DFT results

| Formula | System | Functional | Remark | Result |
|---|---|---|---|---|
| a-InGaZnO₄ obtained at a quenching rate of 270 K ps⁻¹ | Ga atom (neighbours O at 1.83, 1.86 and 1.86 Å; H at 1.63 Å; nearest metal Zn at 2.90 Å; 1.63 Å from the defect) at an O vacancy holding one H (charge +1; as H on metal; the missing O was bonded to 2 In, 1 Ga and 1 Zn; nearest metals Ga at 1.8 Å, In at 2.2 Å, In at 2.3 Å, Zn at 2.4 Å and In at 3.6 Å) | HSE06 on r2SCAN geometries | such values missed their lab check; a learned potential made the glass | gallium-71 quadrupolar coupling C_Q 15.1 MHz; η (EFG) 0.58 |
| Ga₂O₃ in the amorphous phase | Ga atom (bonded to 5 O; 3.59 Å from the defect) at an O vacancy holding one H (charge -1; as H on metal; the missing O was bonded to 3 Ga; nearest metals Ga at 1.6 Å, Ga at 1.9 Å, Ga at 2.4 Å, Ga at 3.2 Å and Ga at 3.5 Å) | DFT (r2SCAN) | such values missed their lab check; a learned potential made the glass; metals trap two of the electrons, and in HSE06 such forms are almost never as stable as charge +1 | gallium-71 quadrupolar coupling C_Q -28.4 MHz; η (EFG) 0.38 |
| amorphous In-Ga-Zn oxide (In:Ga:Zn = 2:2:1) | Ga atom (bonded to 4 O; 2.87 Å from the defect) at interstitial H (charge +1; as a hydroxyl; nearest metals Ga at 2.4 Å, Zn at 2.5 Å, Ga at 2.5 Å, Ga at 2.8 Å and In at 2.9 Å) | HSE06 on r2SCAN geometries | such values missed their lab check; a learned potential made the glass; includes a lasting rearrangement of the glass | gallium-71 quadrupolar coupling C_Q 11.2 MHz |
| amorphous In-Ga-Zn oxide (In:Ga:Zn = 1:1:2) | Ga atom (bonded to 5 O; 2.29 Å from the defect) at interstitial H (charge -1; as a hydroxyl; nearest metals Ga at 2.3 Å, Zn at 2.4 Å, Zn at 2.5 Å, Zn at 2.5 Å and In at 3.1 Å) | HSE06 on r2SCAN geometries | such values missed their lab check; a learned potential made the glass; it may ionize in a larger cell; metals trap two of the electrons, and in HSE06 such forms are almost never as stable as charge +1; the sign means little, as η is near 1 | gallium-71 quadrupolar coupling C_Q -15.0 MHz |